Simulation summary

DFT-PBEsol predicts that Ag1 La2 Y1 (#139) has an a of 5.220 Å, a c-axis lattice parameter of 16.93 Å, a volumetric mass density of 6.832 g/cm^3 and a mean NN distance of 3.222 Å. Hartree-Fock gives C1 O2 (#122) a Voigt–Reuss–Hill shear modulus of 168.8 GPa, a Young's modulus (Voigt–Reuss–Hill average) of 390.2 GPa, an elastic stiffness c11 of 408.1 GPa, an elastic stiffness c12 of -33.09 GPa and an elastic stiffness c13 of 149.1 GPa. Measurements on C1 O2 (solid, Pa-3) find a Young's modulus of 13.12 GPa (80 K). DFT-r2SCAN gives Cd2 K2 S1 Se1 Te1 (#8) (remark: doubtful) a mh* (harmonic average over directions) of 0.571 m_0. rSCAN gives Mg3 Mo1 N3 (#63) ((001) biaxial strain, ε = +1.6%) a calculated band gap of 0.00 eV. HISS predicts that C4 Ta1 W2 Zr1 (#10) has a volume per atom of 10.8 Å3/atom. BEEF-vdW predicts that La1 N2 O1 Ta1 (#99) (remark: without LO-TO splitting) has an ω_max(Γ) of 643 cm⁻¹. rev-vdW-DF2 predicts that S2 Se4 V2 W1 (#156) (sheared by +1.5% between the [11-20] and [1-100] axes) has a net magnetization of 0.19 μB/atom. SevenNet-0 (machine-learned potential) predicts that Hf2 Ni2 Si6 Ta1 W1 (#8) has a ΔHf of -0.44 eV/atom. DFT-HSE06 predicts that CsRbPtH4 (I-4m2) (+2% uniaxial strain along [100]) has a volume per atom of 23.3 Å3/atom. DFT-PBEsol gives Fe1 Ge4 La2 Rh1 (#38) ((010) biaxial strain, ε = -0.75%) a volume per atom of 19.2 Å3/atom. DFT-PBEsol gives Co3 Ni1 (#129) a net magnetization of 1.36 μB/atom. TASK predicts that Sc4 Se1 Te3 (#65) (under uniaxial strain of +2.4% in the [100] direction) has a DOS near EF (about ±0.2 eV) of 0.591 states/eV per atom. HSE06+D3 gives Ga7AlSe5S3 (P3m1) an a of 3.692 Å, a c-axis lattice parameter of 32.50 Å, a volumetric mass density of 4.355 g/cm^3, a mean NN distance of 2.408 Å, a shortest S nearest-neighbour distance of 2.359 Å and a longest center-to-vertex distance in the S coordination polyhedron of 2.365 Å. DFT (LDA) gives HfN (F-43m) a DOS near EF (about ±0.2 eV) of 0.325 states/eV per atom. DFT-HSE06 gives As2 Ga1 In2 P1 (#6) a calculated band gap of 0.63 eV. DFT-PBEsol predicts that Bi1 Co1 La4 Sb1 (#38) (under uniaxial strain of +3% in the [100] direction) has a calculated band gap of 0.00 eV.